Simulation summary

r²SCAN+rVV10 gives a surface N atom (bonded to 2 H and Si, and to In of the adsorbate; donating an H bond to N; level with the adsorbate-free surface's top heavy atom; one of 2 alike) beside the adsorbed product of the step N-InMe2* + NH3 → N-InMe(NH2)* + CH4 (earlier: InMe3 binds at N-H and loses Me as CH4) on β-Si3N4(0001) surface with 6.0 NH2 and 6.0 NH groups per nm² (adsorbate coverage of 0.67 per nm²) (remark: the product may have lower forms) a bond length N-H of 1.02 Å, a bond length N-Si of 1.77 Å, a bond length N-In (to the adsorbate) of 2.42 Å and a hydrogen-bond length from H to its acceptor (donated to N) of 2.15 Å.